formula & system & method & remark & stable charge state at the VBM of amorphous InGaZnO$_{4}$ [e] & stable charge q with the Fermi energy at the amorphous InGaZnO$_{4}$ conduction-band edge [e] \\
\hline
C_O defect near the interface between amorphous SiO$_{2}$ and the amorphous InGaZnO$_{4}$ beneath it & at a depth of 1.7 Å in amorphous InGaZnO$_{4}$ from interface 1 & HISS & one site in one model; shallow levels aren't counted; includes a wider rearrangement of the stack; its depth differs with its charge & 6 & -1 \\